DFT results

With DFT (r2SCAN), we obtain for an In atom (bonded to 5 O; 3.55 Å from the defect) at an O vacancy holding one H (charge -1; as H on metal; the missing O was bonded to 2 In, 1 Ga and 1 Zn; nearest metals In at 2.1 Å, Ga at 2.1 Å, Zn at 2.2 Å, In at 2.3 Å and Zn at 3.3 Å) in glassy InGaZnO4 (remark: such values missed their lab check, which had only other elements; a learned potential made the glass; it may ionize in a larger cell; metals trap two of the electrons, and in HSE06 such forms are almost never as stable as charge +1; the sign means little, as η is near 1) a C_Q(¹¹⁵In) of 213 MHz and an electric-field-gradient (EFG) asymmetry η of 0.98.